RbNa2SbO4 (space group I-42m), +2% biaxial strain in the (001) plane | MACE-MPA-0+D3(BJ) (machine-learned potential) | strain energy: 3.494 meV/atom | average in-plane stress (tensile positive): 1.636 GPa
Ga<sub>3</sub>Al<sub>3</sub>P<sub>4</sub>As<sub>2</sub> (space group Pmm2) | HSE06 | calculated smallest valence-to-conduction band gap at the same k-point: 2.081 eV
Ga3In2Bi5 (space group I-4m2) | r2SCAN-L | calculated band-gap energy: 0.0 eV
Sc<sub>6</sub>SiGe<sub>2</sub>Se<sub>3</sub> (space group C2/m) | r²SCAN | average distance d<sub>avg</sub> from Ge to the 6 nearest atoms: 2.703 Å | average distance d<sub>avg</sub> from Si to the 6 nearest atoms: 2.693 Å
LiScPb<sub>2</sub>O<sub>6</sub> (space group R3) | BLYP | CBM effective mass: 0.43 m_e
CsSnP (space group R3m) | MACE-MPA-0 (machine-learned potential) | atomic volume: 34 Å³/atom
Cd<sub>4</sub>S<sub>2</sub>SeTe (space group Amm2) | PET-OMat-S+D3(BJ) (machine-learned potential) | atomic volume: 28 Å³/atom
Sc<sub>2</sub>GaN<sub>3</sub> (space group I4/mmm) | PET-OMat-S (machine-learned potential) | atomic volume: 11 Å³/atom
GeSi<sub>4</sub>C<sub>4</sub>Sn (space group I-4), +0.75% [001] uniaxial strain | r²SCAN | strain energy: 0.554 meV/atom | stress along the uniaxial loading direction (positive for tension): 1.815 GPa
Ca<sub>4</sub>Pt<sub>2</sub>FeNiN<sub>2</sub> (space group I4/mmm), (001) biaxial strain, ε = -1.6% | r2SCAN+rVV10 | mean density of states in a window of roughly ±0.2 eV centred on E<sub>F</sub>: 0.355 states/eV per atom | electron spin polarization in an energy window around E<sub>F</sub>: 34.18 % | largest atomic spin magnetic moment: 2.478 μB
Sn2Pb3Si3 (space group R3m) | HSE06 | mean density of states in a window of roughly ±0.2 eV centred on E<sub>F</sub>: 0.315 states/eV per atom
NbZn (space group P4/mmm) | PET-MAD-S 1.6 (machine-learned potential) | atomic volume: 16 Å³/atom
GaPSSe<sub>3</sub> (space group P1) | PBEsol | calculated smallest valence-to-conduction band gap at the same k-point: 1.808 eV
PtRh<sub>2</sub>Cd (space group Cmmm) | r²SCAN | E<sub>form</sub>: -0.1 eV atom⁻¹
Ga<sub>7</sub>P<sub>6</sub>Sb (space group R3m) | PBEsol | E<sub>form</sub>: -0.3 eV atom⁻¹
CdPd<sub>5</sub>As (space group P4/mmm) | MACE-MPA-0 (machine-learned potential) | atomic volume: 17 Å³/atom